Computed values

Calculations on In4GaP3As2 (Imm2) (under biaxial strain of +2% in the (001) plane) with HSE yield a cell volume per atom of 26.0 A^3/atom.